| Formula | Space group | Functional | net spin moment [μ_B/atom] |
|---|---|---|---|
| CrMnP | P-62m | r²SCAN | 0.48 |